DFT results

ZrAgAl in P-6m2, (11-20) surface, 9.0 Å film; r2SCAN+rVV10+SOC; vacuum work function: 4.42 eV
Ca$_{4}$MgAg$_{3}$ in P4/mmm, Ag-site Au (Au$_{\mathrm{Ag}}$) (site 2 of 3), sublattice concentration 1/12; vdW-DF2 (remark: doubtful: it includes the strain energy of another functional's geometry); substitutional energy: -1.05 eV
Ca$_{4}$In$_{2}$O in I4$_{1}$/amd, (001) slab, slab thickness = 13.7 Å; HISS; density of states N(E) averaged over approximately E$_{F}$ ± 0.2 eV: 0.548 states/eV per atom
CsNbP$_{2}$O$_{8}$ in C2/m, O-site F (F$_{\mathrm{O}}$) (site 1 of 3), sublattice concentration 1/24; r2SCAN; total spin moment m$_{s}$ of the cell: 1 Bohr magnetons; largest on-site spin moment: 0.203 Bohr magnetons